First-principles data

Compound & System & Theory & Remark & Result \\
\hline
amorphous InGaZnO4 (a-InGaZnO4) & O atom (bonded to 2 In, 1 Ga and 1 Zn; 2.39 Å from the defect) at an O vacancy (charge +2; the missing O was bonded to 1 In, 1 Ga and 2 Zn; nearest metals Zn at 2.2 Å, Zn at 2.4 Å, Ga at 2.5 Å, In at 2.6 Å and Ga at 3.5 Å) & DFT (r2SCAN) & such values missed their lab check; a learned potential made the glass & electric quadrupole coupling constant C_Q of the O-17 nucleus -3.26 MHz; η_Q 0.83 \\
amorphous phase of In-Ga-Zn-O with 5:1:3 cation stoichiometry & O atom (bonded to 2 In and 1 Ga; 2.89 Å from the defect) at an O vacancy with one H 3.8 Å away (charge -1; as H on metal; the missing O was bonded to 1 Ga and 2 Zn; the metals nearest to the vacant site are In at 1.6 Å, In at 1.8 Å, Zn at 1.9 Å, Zn at 3.5 Å and In at 3.6 Å) & LAK on r2SCAN geometries & such values missed their lab check; a learned potential made the glass; it may ionize in a larger cell; metals trap two of the electrons, and in HSE06 such forms are almost never as stable as charge +1 & electric quadrupole coupling constant C_Q of the O-17 nucleus -3.21 MHz \\
amorphous phase of In-Ga-Zn-O with 1:4:1 cation stoichiometry & O atom (bonded to 1 In, 1 Ga and 2 Zn at 1.92 to 2.22 Å), sample 3, generated by quenching, no defect introduced & LAK on r2SCAN geometries & such values missed their lab check; a learned potential made the glass; the sign means little, as η is near 1 & electric quadrupole coupling constant C_Q of the O-17 nucleus -1.78 MHz \\
amorphous Ga-Zn oxide (Ga:Zn = 1:5) & O atom (bonded to 1 Ga and 2 Zn; 2.75 Å from the defect) at an O vacancy holding two H (charge 0; as two H on metals; the missing O was bonded to 1 Ga and 3 Zn; nearest metals Ga at 1.6 Å, Zn at 2.1 Å, Zn at 2.2 Å, Zn at 3.0 Å and Zn at 3.5 Å) & DFT (r2SCAN) & such values missed their lab check; a learned potential made the glass; includes a lasting rearrangement of the glass; the sign means little, as η is near 1 & electric quadrupole coupling constant C_Q of the O-17 nucleus 4.67 MHz; η_Q 0.94 \\
amorphous phase of In-Ga-Zn-O with 2:1:3 cation stoichiometry & O atom (bonded to 3 In and 1 Ga at 1.94 to 2.52 Å), sample 5, generated by quenching, no defect introduced & LAK on r2SCAN geometries & such values missed their lab check; a learned potential made the glass & electric quadrupole coupling constant C_Q of the O-17 nucleus 2.96 MHz \\
amorphous ternary oxide containing indium and gallium in a mole ratio of 3 to 1 & O atom (bonded to 3 In and 1 Ga; 3.42 Å from the defect) at an O vacancy (charge +2; the missing O was bonded to 3 In; nearest metals In at 2.2 Å, In at 2.3 Å, In at 2.4 Å, Ga at 3.6 Å and Ga at 3.8 Å) & LAK on r2SCAN geometries & such values missed their lab check; a learned potential made the glass; includes a lasting rearrangement of the glass & electric quadrupole coupling constant C_Q of the O-17 nucleus -2.22 MHz \\
amorphous Ga-Zn oxide (Ga:Zn = 2:1) & O atom (bonded to 1 Ga and 2 Zn; 3.18 Å from the defect) at an O vacancy (charge 0; the missing O was bonded to 3 Ga; nearest metals Ga at 1.4 Å, Ga at 1.9 Å, Ga at 2.7 Å, Zn at 3.2 Å and Ga at 3.5 Å) & DFT (r2SCAN) & such values missed their lab check; a learned potential made the glass & electric quadrupole coupling constant C_Q of the O-17 nucleus 4.96 MHz; η_Q 0.67 \\
amorphous ternary oxide containing gallium and zinc in a mole ratio of 5 to 1 & O atom (bonded to 2 Ga and 1 Zn; 3.14 Å from the defect) at interstitial H (charge -1; as a hydroxyl; nearest metals Ga at 2.4 Å, Ga at 2.5 Å, Ga at 2.5 Å, Ga at 2.6 Å and Zn at 2.6 Å) & LAK on r2SCAN geometries & such values missed their lab check; a learned potential made the glass; metals trap two of the electrons; includes a lasting rearrangement of the glass & electric quadrupole coupling constant C_Q of the O-17 nucleus 5.62 MHz \\
amorphous In-Zn oxide (In:Zn = 2:1) & O atom (bonded to 4 In at 2.11 to 2.27 Å), defect-free, quenched sample 6 & LAK on r2SCAN geometries & such values missed their lab check; a learned potential made the glass & electric quadrupole coupling constant C_Q of the O-17 nucleus 0.75 MHz \\
amorphous phase of In-Ga-Zn-O with 1:3:6 cation stoichiometry & O atom (bonded to 1 In, 1 Ga and 2 Zn at 1.85 to 2.32 Å), sample 7, generated by quenching, no defect introduced & r2SCAN with semicore states & such values missed their lab check; a learned potential made the glass; the sign means little, as η is near 1 & electric quadrupole coupling constant C_Q of the O-17 nucleus 3.16 MHz \\
amorphous ternary oxide containing gallium and zinc in a mole ratio of 1 to 2 & O atom (bonded to 3 Ga; 3.36 Å from the defect) at an O vacancy (charge +2; the missing O was bonded to 1 Ga and 3 Zn; nearest metals Zn at 2.5 Å, Zn at 2.7 Å, Zn at 2.8 Å, Zn at 2.9 Å and Ga at 3.0 Å) & DFT (r2SCAN) & such values missed their lab check; a learned potential made the glass; includes a lasting rearrangement of the glass & electric quadrupole coupling constant C_Q of the O-17 nucleus 6.11 MHz; η_Q 0.29 \\
amorphous ternary oxide containing indium and gallium in a mole ratio of 2 to 1 & O atom (bonded to 2 In and 1 Ga; 3.27 Å from the defect) at interstitial H (charge +1; as a hydroxyl; nearest metals In at 2.5 Å, In at 2.5 Å, In at 2.8 Å, In at 3.0 Å and In at 3.1 Å) & DFT (r2SCAN) & such values missed their lab check; a learned potential made the glass & electric quadrupole coupling constant C_Q of the O-17 nucleus 3.02 MHz; η_Q 0.32 \\
amorphous phase of In-Ga-Zn-O with 5:1:6 cation stoichiometry & O atom (bonded to 3 In and 1 Zn at 2.06 to 2.35 Å), sample 5, generated by quenching, no defect introduced & LAK on r2SCAN geometries & such values missed their lab check; a learned potential made the glass & electric quadrupole coupling constant C_Q of the O-17 nucleus 2.97 MHz \\
amorphous ternary oxide containing indium and gallium in a mole ratio of 1 to 2 & O atom (bonded to 1 In and 2 Ga; to 2 In and 1 Ga without the defect; 3.66 Å from the defect) at an O vacancy (charge 0; the missing O was bonded to 2 In and 1 Ga; nearest metals Ga at 1.6 Å, In at 1.7 Å, In at 2.7 Å, In at 2.9 Å and Ga at 3.4 Å) & HSE06 on r2SCAN geometries & such values missed their lab check; a learned potential made the glass; the sign means little, as η is near 1 & electric quadrupole coupling constant C_Q of the O-17 nucleus -4.94 MHz \\
amorphous In-Ga-Zn oxide (In:Ga:Zn = 2:3:1) & O atom (bonded to 3 Ga and 1 Zn; 3.61 Å from the defect) at an O vacancy with one H 2.9 Å away (charge -1; as H on metal; the missing O was bonded to 1 In and 2 Ga; the metals nearest to the vacant site are Ga at 1.4 Å, Ga at 1.6 Å, In at 2.2 Å, Ga at 2.8 Å and Ga at 3.5 Å) & DFT (r2SCAN) & such values missed their lab check; a learned potential made the glass; metals trap two of the electrons, and in HSE06 such forms are almost never as stable as charge +1 & electric quadrupole coupling constant C_Q of the O-17 nucleus 2.07 MHz; η_Q 0.43 \\
amorphous phase of In-Ga-Zn-O with 2:1:2 cation stoichiometry & O atom (bonded to 1 In and 2 Ga; 2.66 Å from the defect) at interstitial H (charge -1; as H on metal; nearest metals Ga at 1.6 Å, Ga at 1.9 Å, Zn at 3.1 Å, In at 3.1 Å and Ga at 3.4 Å) & DFT (r2SCAN) & such values missed their lab check; a learned potential made the glass; usually not the lowest form at this charge; includes a lasting rearrangement of the glass & electric quadrupole coupling constant C_Q of the O-17 nucleus 4.91 MHz; η_Q 0.45 \\